First-principles data

- In3P2As (space group I-4m2), (100) surface, 6.3 Å film: PET-OMAD-S (machine-learned potential) surface energy 0.7 J/m2
- Zn2HfO4 (space group Fd-3m): DFT-PBEsol mean electronic relative permittivity 4.528, long-wavelength refractive index (mean over directions) 2.128, birefringence (extraordinary less ordinary index) 0.000
- Au9HgSn2 (space group C2): DFT-PBE lattice constant a 9.147 Å, lattice constant b 5.267 Å, lattice constant c 10.05 Å, density 15.81 g/cm³, mean distance to the nearest neighbour 2.915 Å, β of the conventional cell 106.5 °
- WS2 (space group P63/mmc), 2D form, 4 layers: PBE+D3(BJ) electron effective mass 0.55 m_e